[r2SCAN] TiCuZnAl in F-43m: formation energy = -0.23 eV/atom